{"compound": "Ba4Ni3H12", "space_group": "Im-3m", "system": "wavelength: 555, thickness: 200", "method": "PBEsol", "redness a*": -8, "yellowness b*": -5, "chroma C*": 9, "share of sunlight that a flat surface absorbs [%]": 59, "transmittance of daylight through a film 200 nm thick [%]": 2, "width of the hyperbolic range of photon energy [eV]": 0.00}
{"compound": "La4Ti2W7O27", "space_group": "Cmmm", "system": "wavelength: 633, thickness: 10", "method": "r2SCAN", "redness a*": 35, "yellowness b*": 42, "chroma C*": 55, "share of sunlight that a flat surface absorbs [%]": 46, "transmittance of daylight through a film 10 nm thick [%]": 90, "width of the hyperbolic range of photon energy [eV]": 0.00}
{"compound": "K2Li2Ba4Ag4Po3Te9", "space_group": "Pmm2", "system": "wavelength: 633, thickness: 10", "method": "PBEsol", "redness a*": 1, "yellowness b*": -13, "chroma C*": 13, "share of sunlight that a flat surface absorbs [%]": 53, "transmittance of daylight through a film 10 nm thick [%]": 71, "width of the hyperbolic range of photon energy [eV]": 1.45}
{"compound": "Cs2Rb2K2O", "space_group": "I4_1/acd", "system": "wavelength: 633, thickness: 10", "method": "r2SCAN", "redness a*": -5, "yellowness b*": 44, "chroma C*": 44, "share of sunlight that a flat surface absorbs [%]": 35, "transmittance of daylight through a film 10 nm thick [%]": 93, "width of the hyperbolic range of photon energy [eV]": 0.00}
{"compound": "Cs3KGe", "space_group": "I-43m", "system": "wavelength: 555, thickness: 200", "method": "r2SCAN", "redness a*": -5, "yellowness b*": 6, "chroma C*": 7, "share of sunlight that a flat surface absorbs [%]": 67, "transmittance of daylight through a film 200 nm thick [%]": 1, "width of the hyperbolic range of photon energy [eV]": 0.00}
{"compound": "Cs3Ge", "space_group": "I-43m", "system": "wavelength: 555, thickness: 200", "method": "r2SCAN", "redness a*": 4, "yellowness b*": 0.0, "chroma C*": 4, "share of sunlight that a flat surface absorbs [%]": 75, "transmittance of daylight through a film 200 nm thick [%]": 5, "width of the hyperbolic range of photon energy [eV]": 0.00}
{"compound": "BaAcC4", "space_group": "C2/m", "system": "wavelength: 633, thickness: 10", "method": "r2SCAN", "redness a*": 40, "yellowness b*": 47, "chroma C*": 62, "share of sunlight that a flat surface absorbs [%]": 47, "transmittance of daylight through a film 10 nm thick [%]": 96, "width of the hyperbolic range of photon energy [eV]": 0.09}
{"compound": "Mg3Zr4N7", "space_group": "Cmmm", "system": "wavelength: 1064, thickness: 10", "method": "PBEsol", "redness a*": -3, "yellowness b*": -6, "chroma C*": 7, "share of sunlight that a flat surface absorbs [%]": 66, "transmittance of daylight through a film 10 nm thick [%]": 62, "width of the hyperbolic range of photon energy [eV]": 0.69}
{"compound": "CaNi8F24", "space_group": "Pm-3", "system": "wavelength: 555, thickness: 200", "method": "r2SCAN", "redness a*": 37, "yellowness b*": 2, "chroma C*": 37, "share of sunlight that a flat surface absorbs [%]": 67, "transmittance of daylight through a film 200 nm thick [%]": 17, "width of the hyperbolic range of photon energy [eV]": 0.00}
{"compound": "Ti7O8N3", "space_group": "C2/m", "system": "wavelength: 555, thickness: 200", "method": "PBEsol", "redness a*": -2, "yellowness b*": -12, "chroma C*": 12, "share of sunlight that a flat surface absorbs [%]": 64, "transmittance of daylight through a film 200 nm thick [%]": 8, "width of the hyperbolic range of photon energy [eV]": 0.42}
{"compound": "La8Ti3W13O51", "space_group": "P3m1", "system": "wavelength: 633, thickness: 10", "method": "r2SCAN", "redness a*": 57, "yellowness b*": 6, "chroma C*": 57, "share of sunlight that a flat surface absorbs [%]": 44, "transmittance of daylight through a film 10 nm thick [%]": 94, "width of the hyperbolic range of photon energy [eV]": 0.00}
{"compound": "K6SrBi", "space_group": "P4/nmm", "system": "wavelength: 633, thickness: 10", "method": "r2SCAN", "redness a*": 13, "yellowness b*": 0.0, "chroma C*": 13, "share of sunlight that a flat surface absorbs [%]": 54, "transmittance of daylight through a film 10 nm thick [%]": 83, "width of the hyperbolic range of photon energy [eV]": 0.00}
{"compound": "K6ScHf2Te6Cl3", "space_group": "P-31m", "system": "wavelength: 555, thickness: 200", "method": "r2SCAN+rVV10", "redness a*": 0.00, "yellowness b*": 12, "chroma C*": 12, "share of sunlight that a flat surface absorbs [%]": 77, "transmittance of daylight through a film 200 nm thick [%]": 3, "width of the hyperbolic range of photon energy [eV]": 0.60}
{"compound": "Ba4Bi3SiO12", "space_group": "R-3", "system": "wavelength: 555, thickness: 200", "method": "r2SCAN", "redness a*": 15, "yellowness b*": 2, "chroma C*": 15, "share of sunlight that a flat surface absorbs [%]": 78, "transmittance of daylight through a film 200 nm thick [%]": 4, "width of the hyperbolic range of photon energy [eV]": 0.00}
{"compound": "C20H56Br", "space_group": "Pm", "system": "wavelength: 633, thickness: 10", "method": "r2SCAN", "redness a*": 2, "yellowness b*": 50, "chroma C*": 50, "share of sunlight that a flat surface absorbs [%]": 75, "transmittance of daylight through a film 10 nm thick [%]": 99, "width of the hyperbolic range of photon energy [eV]": 2.00}